DFT results

[r2SCAN+rVV10] vacancy-compensated Pbcn-HfO2 containing 12.5 at.% Al and 6.25 at.% Ge on a cation basis with 3.12% of its O sites empty, stress-free, one quasi-random Hf26Al4Ge2O62 cell: mean Al charge state from Bader partitioning, positive for electron loss = 2.59 e, mean Hf charge state from Bader partitioning, positive for electron loss = 2.73 e, mean Ge charge state from Bader partitioning, positive for electron loss = 2.50 e, mean O charge state from Bader partitioning, positive for electron loss = -1.39 e
[r2SCAN+rVV10] wurtzite AlN doped with 37.5% Sc on the cation sites, stress-free, one quasi-random Al30Sc18N48 cell: mean Al charge state from Bader partitioning, positive for electron loss = 2.49 e, mean Sc charge state from Bader partitioning, positive for electron loss = 1.88 e, mean N charge state from Bader partitioning, positive for electron loss = -2.26 e